compound  symmetry  theory  calculated band gap Eg [eV]
Ge9Si  Imm2  r²SCAN  0.6